intermetallic NaSrZnBi (F$\bar{4}$3m, cubic); PET-MAD-S 1.6 (machine-learned potential); V/N 29.9 Å^3/atom
TaNbN2 (Pmma), 1 + 1 superlattice; HISS; theoretical bandgap 0.00 eV
MnTe (Fm-3m); WC (remark: not the ground state); density of states within about 0.4 eV of the Fermi energy 0.852 states/eV per atom; DOS spin polarization near E$_F$ -44.65 %; largest local spin magnetic moment μ$_{spin}$ 3.990 μB [experiment: MnTe (NiAs type, P63/mmc): ordered moment 5 μB (for Mn)]
barium tin lead oxide (Ba$_2$SnPbO$_6$) (P4/mmm, tetragonal), 2/2 SL; DFT-PBEsol; V/N 14.8 Å^3/atom
AgIr$_2$Mo$_2$PtW$_2$ (Pm, monoclinic), 2/2 SL; DFT-r2SCAN; enthalpy of formation -0.06 eV per atom
InTe (indium monotelluride) (P6$_3$/mmc, hexagonal); PET-OMat-S (machine-learned potential); enthalpy of formation -0.28 eV per atom [experiment: InTe (I4/mcm): formation enthalpy -17.2 kcal/mol (298 K)]
zirconium tungsten germanide (Zr$_2$WGe$_2$) (P4/mbm, tetragonal); DFT-r2SCAN; density of states within about 0.4 eV of the Fermi energy 0.323 states/eV per atom
intermetallic SnAu (P6/mmm, hexagonal), 1/1 SL; rSCAN; density of states within about 0.4 eV of the Fermi energy 0.490 states/eV per atom